Calculated properties

[DD-PBE0 on HSE06 geometries] cubic diamond (carbon), O_C–O_C, charge -1, spin 1/2, about Cs symmetry, nucleus: C with 3 C at 1.46 to 1.47 Å, 4.36 Å from the atom with the most spin: A_iso(¹³C) = 26.7 MHz, b(¹³C) (where A∥ = a + 2b) = 9.56 MHz, spin density integrated over the atom's Voronoi cell = 0.080 electrons
[r2SCAN on HSE06 geometries] 4H-SiC [P63mc], S on C's site next to interstitial C, 4H polytype, charge +1, spin 1/2, on the hexagonal site of C, about C1 symmetry, nucleus: C with 1 C at 1.42 Å and 2 Si at 1.73 to 1.97 Å, part of the defect and with the most spin (remark: in a test radical the isotropic part was over 25% off the all-electron value): A_iso(¹³C) = 79.5 MHz, b(¹³C) (where A∥ = a + 2b) = 50.6 MHz